Calculated properties

[r2SCAN+rVV10] Bi2MgSnO6 (P21/c): magnetic moment = 0.00 μ_B/atom
[DFT-r2SCAN] ordered GaSb0.5P0.5 (R3m): magnetic moment = 0.00 μ_B/atom
[r2SCANh] Nb3O (R-3c): magnetic moment = 0.00 μ_B/atom
[HSE06+D3] AgCuHgSiSe4 (I-4): magnetic moment = 0.00 μ_B/atom
[r2SCAN+U] NiInW2O8 (P1): magnetic moment = 0.08 μ_B/atom
[DFT (LDA)] HfSBr (R3m): magnetic moment = 0.00 μ_B/atom
[DFT-r2SCAN] MgSO3 (Pnma): magnetic moment = 0.00 μ_B/atom
[DFT-HSE06] Bi6ZrO12 (P1): magnetic moment = 0.00 μ_B/atom
[DFT-PBEsol] CaRhBi2 (P4/nmm): magnetic moment = 0.00 μ_B/atom
[DFT-HSE06] Sc2Ti2O7 (C2/m): magnetic moment = 0.00 μ_B/atom
[DFT-HSE06] Sr2SiS4 (P21/m): magnetic moment = 0.00 μ_B/atom
[DFT-r2SCAN] RaSiO3 (R-3m): magnetic moment = 0.00 μ_B/atom
[r2SCAN+rVV10] Sc4GeTe4 (Ibam): magnetic moment = 0.00 μ_B/atom
[DFT-r2SCAN] MgPd5 (R32): magnetic moment = 0.00 μ_B/atom
[r2SCAN+rVV10] YAlSe3 (Pm): magnetic moment = 0.00 μ_B/atom
[r2SCAN+rVV10] InAs2Te4 (R-3m): magnetic moment = 0.00 μ_B/atom